Calculated properties

Ra2BiTaO6 (Cm) | HSE06 hybrid DFT | average volume per atom 17 Å³/atom
Na2CrH2F8 (C2/m) | r2SCAN+U | average volume per atom 11 Å³/atom